Calculated properties

r²SCAN gives alpha-AgGaO2 [R-3m] (at 300 K) a median mean free path of heat-carrying phonons of 43 nm, a median group speed of heat-conducting phonon modes of 3.6 km/s and a median τph (heat carriers) of 12 ps.